DFT-r2SCAN predicts that the point defect Mn_{Hf} in hexagonal hafnium diboride (P6/mmm, no. 191) (remark: not checked against measurements; may not be converged with the cell's size) has a Mn impurity formation energy, referenced to bulk Mn and bulk Hf of 2.91 eV.
RPBE on r²SCAN geometries gives the point defect Bi_{Si} in orthorhombic titanium monosilicide (Pnma, no. 62) (element-rich limits at μi = μi(pure element) or where a vacancy formation energy reaches zero, other compounds neglected) (remark: not checked against measurements) a defect formation energy of dissolved Bi, Ti-rich chemical potentials, bulk Bi reference of 1.89 eV and a defect formation energy of dissolved Bi, Si-rich chemical potentials, bulk Bi reference of 3.37 eV.
RPBE on r²SCAN geometries predicts that Ti on Pd's site in Pd2Si (P-62m) (the lowest of the inequivalent sites, rich limits set by the pure elements or spontaneous vacancies, ignoring other compounds) (remark: not checked against measurements) has a defect formation energy of dissolved Ti, Pd-rich chemical potentials, bulk Ti reference of 0.10 eV and a defect formation energy of dissolved Ti, Si-rich chemical potentials, bulk Ti reference of -0.90 eV.
DFT-r2SCAN predicts that the point defect Sb_{Pt} in cubic platinum dialuminide (Fm-3m, no. 225) (remark: not checked against measurements) has a Sb impurity formation energy, referenced to bulk Sb and bulk Pt of 2.51 eV.
DFT-r2SCAN gives an added Hf atom in a-Pd80Si20 (relaxation started from the biggest holes in the network, averaged over sites) (remark: not checked against measurements; a learned potential made the glass) an insertion energy relative to bulk Hf of -1.56 eV.
DD-PBE0 on r²SCAN geometries gives amorphous SiBCN with 8% H and one added Ru atom (charge state 0, ground-state site in each structural model, averaged over models) (remark: not checked against measurements; the glass is a bond-switching model; the guest binds to a flaw of the glass in some cells; the glass settled further in some cells) a formation energy with μ_Ru set to the energy of an isolated Ru atom of -4.26 eV.
DFT-r2SCAN gives W on Si's site in RhSi (Pnma) (remark: not checked against measurements) a W impurity formation energy, referenced to bulk W and bulk Si of 3.66 eV.
optB86b-vdW on r²SCAN geometries gives interstitial Be in IrSi (Pnma) (remark: not checked against measurements) a heat of solution of Be from bulk beryllium of -0.12 eV.